* AgNiCo$_2$ (P2$_1$/m, monoclinic): PET-OMat-S (machine-learned potential) mean atomic volume 12.6 Å³ per atom
* Ga$_2$Sc$_3$Y$_3$N$_8$ (R3m, rhombohedral): GGA-PBEsol mean atomic volume 11.9 Å³ per atom